Simulation summary

Task: estimate the r2SCAN+rVV10 with HSE06 band edges result for the orthorhombic YCuS2(100)/cubic ZnS(110) heterointerface.
Answer: band offset VBM(film) − VBM(substrate) 0.491 eV and band offset CBM(film) − CBM(substrate) -0.262 eV

Task: estimate the r2SCAN+rVV10 with HSE06 band edges result for Fm-3m NaBr(100) on P63/mmc Na3P(0001).
Answer: band offset VBM(film) − VBM(substrate) -3.38 eV and band offset CBM(film) − CBM(substrate) 0.804 eV

Task: estimate the r2SCAN+rVV10 with HSE06 band edges result for Fm-3m Na2O(111) on F-43m AlP(111)A.
Answer: band offset VBM(film) − VBM(substrate) -2.84 eV and band offset CBM(film) − CBM(substrate) -1.51 eV

Q: What does r2SCAN+rVV10 with HSE06 band edges give for the trigonal La2O3(0001)/rhombohedral NaErS2(0001) heterointerface (remark: 4f levels left out)?
A: The band offset VBM(film) − VBM(substrate) is -1.60 eV and the band offset CBM(film) − CBM(substrate) is 0.537 eV.

Task: estimate the r2SCAN+rVV10 with HSE06 band edges result for the cubic CaO(100)/orthorhombic Sr2Nb2O7(010) heterointerface.
Answer: band offset VBM(film) − VBM(substrate) 2.04 eV and band offset CBM(film) − CBM(substrate) 3.29 eV

Task: estimate the r2SCAN+rVV10 with HSE06 band edges result for the triclinic Ca2V2O7(001)/orthorhombic BaB2Se6(001) heterointerface.
Answer: band offset VBM(film) − VBM(substrate) -2.77 eV and band offset CBM(film) − CBM(substrate) -0.855 eV

Task: estimate the r2SCAN+rVV10 with HSE06 band edges result for I4/mcm KInTe2(110) on P-3m1 TiS2(0001).
Answer: band offset VBM(film) − VBM(substrate) 0.168 eV and band offset CBM(film) − CBM(substrate) 1.16 eV

Q: What does r2SCAN+rVV10 with HSE06 band edges give for the tetragonal Rb2HgO2(110)/hexagonal BN(0001) heterointerface, coincidence cell 2?
A: The band offset VBM(film) − VBM(substrate) is 1.75 eV and the band offset CBM(film) − CBM(substrate) is -0.372 eV.